First-principles data

When orthorhombic Co$_{2}$Y$_{7}$Se$_{2}$ in Imm2 is calculated with DFT-r2SCAN, the Y 4d contribution to N(E$_{F}$) in states per eV per Y atom is 0.66, the Co 3d contribution to N(E$_{F}$) in states per eV per Co atom is 0.30 and the Se 4p contribution to N(E$_{F}$) in states per eV per Se atom is 0.044.

We ran DFT-r2SCAN on Ni2Pt3Ge in Cmmm and found that its Ni 3d contribution to N(E$_{F}$) in states per eV per Ni atom is 1.12, its Pt 5d contribution to N(E$_{F}$) in states per eV per Pt atom is 0.42, its Ge 4s contribution to N(E$_{F}$) in states per eV per Ge atom is 0.086 and its Ge 4p contribution to N(E$_{F}$) in states per eV per Ge atom is 0.18.

When Er2CoGe2 in No. 12 is calculated with DFT-r2SCAN, the Er 5d contribution to N(E$_{F}$) in states per eV per Er atom is 0.46, the Co 3d contribution to N(E$_{F}$) in states per eV per Co atom is 0.95, the Ge 4s contribution to N(E$_{F}$) in states per eV per Ge atom is 0.014 and the Ge 4p contribution to N(E$_{F}$) in states per eV per Ge atom is 0.22.

We ran DFT-r2SCAN on orthorhombic Sn$_{5}$Pt$_{3}$Eu$_{2}$ in Cmc2$_{1}$ and found that its Eu 5d contribution to N(E$_{F}$) in states per eV per Eu atom is 0.25, its Eu 4f contribution to N(E$_{F}$) in states per eV per Eu atom is 1.16, its Pt 5d contribution to N(E$_{F}$) in states per eV per Pt atom is 0.14, its Sn 5s contribution to N(E$_{F}$) in states per eV per Sn atom is 0.045 and its Sn 5p contribution to N(E$_{F}$) in states per eV per Sn atom is 0.22.

We ran DFT-r2SCAN on La3Mg7Cu4 in C2/m and found that its La 5d contribution to N(E$_{F}$) in states per eV per La atom is 1.60, its La 4f contribution to N(E$_{F}$) in states per eV per La atom is 0.13 and its Cu 3d contribution to N(E$_{F}$) in states per eV per Cu atom is 0.075.

When La6SeS5 in C2/m is calculated with r2SCAN+rVV10, the La 5d contribution to N(E$_{F}$) in states per eV per La atom is 0.82, the La 4f contribution to N(E$_{F}$) in states per eV per La atom is 0.20, the Se 4p contribution to N(E$_{F}$) in states per eV per Se atom is 0.070 and the S 3p contribution to N(E$_{F}$) in states per eV per S atom is 0.064.

When orthorhombic Zn$_{6}$Pd$_{5}$Ca$_{3}$ in Pmmn is calculated with DFT-r2SCAN, the Ca 3d contribution to N(E$_{F}$) in states per eV per Ca atom is 0.37, the Pd 4d contribution to N(E$_{F}$) in states per eV per Pd atom is 0.16 and the Zn 3d contribution to N(E$_{F}$) in states per eV per Zn atom is 0.006.

We ran DFT-r2SCAN on TiFe6Ge6 in P6/mmm and found that its Ti 3d contribution to N(E$_{F}$) in states per eV per Ti atom is 0.69, its Fe 3d contribution to N(E$_{F}$) in states per eV per Fe atom is 0.15, its Ge 4s contribution to N(E$_{F}$) in states per eV per Ge atom is 0.011 and its Ge 4p contribution to N(E$_{F}$) in states per eV per Ge atom is 0.053.